Simulation summary

BN in F-43m, Cu on B's site, charge -1, spin 1/2, about Cs symmetry, nucleus: B with 4 N at 1.49 to 1.58 Å, 2.6 Å from the atom with the most spin | DD-PBE0 on HSE06 geometries | a_iso(¹¹B) 1.47 MHz | ¹¹B anisotropic hyperfine constant b (A∥ = a + 2b) 1.33 MHz | ¹¹B nuclear quadrupole coupling eQV_zz/h -0.68 MHz | spin density integrated over the atom's Voronoi cell 0.000 electrons